Calculated properties

| Compound | Symmetry | Method | Result |
|---|---|---|---|
| RuPdF6 | #163 | DFT (r2SCAN) | stiffness matrix element C11 66.5 GPa; stiffness matrix element C12 30.7 GPa; stiffness matrix element C13 40.0 GPa; stiffness matrix element C33 82.2 GPa; stiffness matrix element C44 34.3 GPa; stiffness matrix element C15 -6.0 GPa |
| Ga2ZnTi9 | #123 | DFT (r2SCAN) | average Bader volume of Ti 14.1 Å3; average Bader volume of Zn 21.6 Å3; average Bader volume of Ga 23.0 Å3 |
| Ga3ZnCa2 | #8 | DFT (r2SCAN) | ρλ product along the least favorable axis 28.2 ×10⁻¹⁶ Ω m² |
| NiMnZrSi2 | #119 | DFT (r2SCAN) | average spin moment per Mn atom including induced moments 3.03 μB |
| MnCrNbTa | #216 | DFT (r2SCAN) | reflectivity (450 nm) 60 %; reflectivity (550 nm) 57 %; reflectivity (633 nm) 56 %; reflectivity (650 nm) 56 % |
| chalcopyrite-type ZnSiP2 | - | DFT (r2SCAN) | 3d-projected electron count per Zn site in the occupied bands 10; DOS-weighted average of E − E_VBM over occupied Zn 3d states -6.78 eV; 3p-projected electron count per Si site in the occupied bands 2.4; 3p-projected electron count per P site in the occupied bands 4.1; DOS-weighted average of E − E_VBM over occupied P 3p states -3.16 eV |
| InAuNi2 | #123 | DFT (r2SCAN) | EFG tensor eigenvalue V_zz for Ni -2.59 ×10²¹ V/m²; nickel electric field gradient (EFG) asymmetry parameter 0.63; magnitude of the Ni quadrupole coupling constant 10.1 MHz; highest zero-field quadrupole resonance frequency of the Ni nuclei 5.39 MHz; EFG tensor eigenvalue V_zz for In -1.17 ×10²¹ V/m²; indium electric field gradient (EFG) asymmetry parameter 0.00 |
| CrBr2·2H2O | #12 | r2SCAN+U+rVV10 shifted to the HSE06 gap | threshold energy for direct absorption of 1 per micrometer 3.04 eV; computed absorption onset energy minus bandgap 0.22 eV; threshold energy for direct absorption of 10 per micrometer 5.67 eV; coefficient of direct absorption for 589 nm light 0.00 per μm; limiting efficiency of a 0.5-micrometre-thick solar cell based on the direct absorption spectrum 3.6 % |